{"formula": "intermetallic MoIr", "sg": "#164", "xc": "WC", "remark": "doubtful: it includes the strain energy of another functional's geometry", "formation energy per atom [eV per atom]": 0.10}
{"formula": "FeNi2O4", "sg": "Fd-3m", "case": "+1.5% biaxial strain in the (001) plane", "xc": "WC", "remark": "doubtful", "calculated VBM–CBM gap [eV]": 0.00}
{"formula": "intermetallic Co2Cu3", "sg": "#166", "case": "+3% (0001) biaxial strain", "xc": "GGA-PBEsol", "total magnetic moment per atom [Bohr magnetons per atom]": 0.62}
{"formula": "Pb4SnS4Te", "sg": "#160", "case": "+1.5% uniaxial strain parallel to [010]", "xc": "DFT-LDA", "strain energy Es [meV per atom]": 1.202, "uniaxial stress (tension positive) [GPa]": 0.957}
{"formula": "calcite-type vanadium borate", "case": "+0.5% (0001) biaxial strain", "xc": "GGA-PBEsol", "calculated VBM–CBM gap [eV]": 0.00}
{"formula": "intermetallic Ag2Ni3Sn2", "sg": "#8", "case": "-1.5% (010) biaxial strain", "xc": "GGA-PBEsol", "longest Ag–neighbour distance in the first coordination sphere [Å]": 3.172, "(010) out-of-plane strain [%]": 1.888}
{"formula": "indium aluminum nitride InAl2N3", "sg": "#36", "case": "+1% (001) biaxial strain", "xc": "PBE0@PBE", "calculated VBM–CBM gap [eV]": 3.98}
{"formula": "ordered Si0.5Ge0.5", "sg": "#51", "xc": "GGA-PBEsol", "formation energy per atom [eV per atom]": 0.01}